1. PtCuAl3 (P3m1), neutral Pt vacancy, 30-atom cell, from the pure elements: PET-MAD-S 1.6 (machine-learned potential) E_form 3.62 eV
2. ZnO (F-43m), (110) surface, 11.3 Å film: DFT-PBEsol VBM depth below vacuum 6.02 eV [observed: ZnO (P63mc): ionisation energy 7.82 eV (photoemission threshold)]
3. cubic AgLi3 (Fm-3m), neutral antisite lithium on the silver sublattice (LiAg), 32-atom simulation cell: DFT (LDA) average outward displacement of the defect's nearest neighbors 0.080 Å, largest host-atom relaxation distance 0.080 Å
4. triclinic Na4Se6SnZr (P1): MACE-MPA-0 (machine-learned potential) bulk modulus 21 GPa
5. orthorhombic LaNdO7Zr2 (Imma): DFT-PBEsol E_form -3.58 eV per atom
6. rutile (titanium dioxide), (1 0 0)-oriented surface, film 11.5 angstroms in thickness: DFT-r2SCAN electron affinity (EA) 5.54 eV [observed: TiO2 (rutile, P42/mnm): electron affinity 3.9 eV (approximate)]
7. SeS3 (Im-3m): AM05 near-Fermi-level density of states (DOS, window half-width ≈ 0.4 eV) 0.474 states/eV per atom
8. AlB5N6 (R3): GFN1-xTB (tight binding) computed largest gap near E_F 5.246 eV, computed E_LUMO − E_HOMO 5.246 eV